DFT results

MACE-MPA-0+D3(BJ) (machine-learned potential) predicts that Sn₃PtS₈ (space group #166) has an energy of formation of -0.53 eV per atom.